DFT results

DFT (r2SCAN) predicts that LaRuGe3 (I4mm, tetragonal) has a percent change in lattice parameter a per 1% change in volume of 0.32 and a Δc/c_0 in percent at a ΔV/V_0 of 1% of 0.35. DFT (r2SCAN) predicts that Mn3Ni5 (Cmmm, orthorhombic) has a percent change in lattice parameter a per 1% change in volume of 0.26, a Δb/b (%) per 1% ΔV/V of 0.37 and a Δc/c_0 in percent at a ΔV/V_0 of 1% of 0.37. r2SCAN+rVV10 predicts that BaHBr (P4/nmm, tetragonal) has a percent change in lattice parameter a per 1% change in volume of 0.26 and a Δc/c_0 in percent at a ΔV/V_0 of 1% of 0.49. DFT (r2SCAN) gives Fe5Ni2 (I4/mmm) a percent change in lattice parameter a per 1% change in volume of 0.29 and a Δc/c_0 in percent at a ΔV/V_0 of 1% of 0.42. DFT (r2SCAN) gives orthorhombic CrB a percent change in lattice parameter a per 1% change in volume of 0.35, a Δb/b (%) per 1% ΔV/V of 0.32 and a Δc/c_0 in percent at a ΔV/V_0 of 1% of 0.33. DFT (r2SCAN) predicts that NiAs-type MnAs has a percent change in lattice parameter a per 1% change in volume of 0.28 and a Δc/c_0 in percent at a ΔV/V_0 of 1% of 0.43. DFT (r2SCAN) gives Mg(HSeO3)2 (P21/c, monoclinic) a percent change in lattice parameter a per 1% change in volume of 0.30, a Δb/b (%) per 1% ΔV/V of 0.47 and a Δc/c_0 in percent at a ΔV/V_0 of 1% of 0.24. r2SCAN+U predicts that NaVO2 (C2/m) has a percent change in lattice parameter a per 1% change in volume of 0.35, a Δb/b (%) per 1% ΔV/V of 0.26 and a Δc/c_0 in percent at a ΔV/V_0 of 1% of 0.40. DFT (r2SCAN) predicts that V2GeC (P63/mmc, hexagonal) has a percent change in lattice parameter a per 1% change in volume of 0.35 and a Δc/c_0 in percent at a ΔV/V_0 of 1% of 0.30. DFT (r2SCAN) predicts that orthorhombic ZnSiN2 has a percent change in lattice parameter a per 1% change in volume of 0.34, a Δb/b (%) per 1% ΔV/V of 0.35 and a Δc/c_0 in percent at a ΔV/V_0 of 1% of 0.31. DFT (r2SCAN) gives CaPtIn2 (Cmcm, orthorhombic) a percent change in lattice parameter a per 1% change in volume of 0.23, a Δb/b (%) per 1% ΔV/V of 0.42 and a Δc/c_0 in percent at a ΔV/V_0 of 1% of 0.35. DFT (r2SCAN) gives CuAu-type NiPt a percent change in lattice parameter a per 1% change in volume of 0.29 and a Δc/c_0 in percent at a ΔV/V_0 of 1% of 0.41.